Calculated properties

Q: What does BLYP give for orthorhombic Ti3WO8 in Immm, No. 71?
A: The net magnetization is 0.1 μB per atom.